First-principles data

formula; space group; method; remark; Cs2SiS3–Cs2GeS3 mixing energy (C2/m endmembers as reference) [meV atom⁻¹]
Cs4SiGeS6; Cm; HISS; doubtful: it includes the strain energy of another functional's geometry; 0.558